formula, system, theory, remark, result
SiH3CH3 adsorbed on Si-terminated NiSi2(111) precovered with 5.2 CH3 per nm², 1.15 nm² cell, rev-vdW-DF2, -, C-H bond length of the adsorbed species 1.10 Å; C-Si bond length of the adsorbed species 1.88 Å; maximum Si-H bond length within the adsorbate 1.50 Å
Rh(C₂H₄)₂(acac) adsorbed on the Rh(100) surface, acac: acetylacetonate, rev-vdW-DF2, -, C-H bond length of the adsorbed species 1.19 Å; maximum Rh-O bond length within the adsorbate 2.24 Å; maximum C-O bond length within the adsorbate 1.38 Å
SiH3CH3 adsorbed on Si-terminated tetragonal WSi2(112) precovered with 9.6 CO per nm², 1.24 nm² cell, rev-vdW-DF2, the surface itself rearranges; the layer rearranges into a lower form than its reference; the layer has a lower arrangement that the search missed; the search may have missed a lower arrangement of the layer; may include a further rebuilding of the surface; the layer is metastable, C-H bond length of the adsorbed species 1.10 Å; C-Si bond length of the adsorbed species 1.87 Å; maximum Si-H bond length within the adsorbate 1.54 Å
"SiH₃CH₃ adsorbed on the Si-precovered (13.7 nm⁻²), Co/Si-terminated (100) surface of CoSi", supercell area of 1.17 nm², rev-vdW-DF2, -, C-H bond length of the adsorbed species 1.10 Å; C-Si bond length of the adsorbed species 1.88 Å; Si-H bond length of the adsorbed species 1.50 Å
CH₄ adsorbed on CH₃-precovered Ir(211) with 8.2 CH₃ per nm², supercell area of 1.09 nm², rev-vdW-DF2, -, C-H bond length of the adsorbed species 1.10 Å